F/a-HfO₂ at 6.7 F atoms nm⁻², surface Hf atom (bonded to 3 O and 4 F, and to N of the adsorbate; 2.6 Å below the adsorbate-free surface's top heavy atom) beside intact adsorbed SiMe3(NHSiMe3), surface concentration Γ = 0.84 nm⁻²; r2SCAN ΔSCF on r2SCAN+rVV10 geometries (remark: its lab check passed, but had no case like this; one small patch, and a learned potential made the glass; the surface is metastable, as it has a lower form; its calibration, in a metal, may not carry over; less sure for a transition metal in a compound); Hf 4f7/2 core-level binding energy (CLBE, from the surface's pre-adsorption vacuum level, aligned to one measured peak) 22.62 eV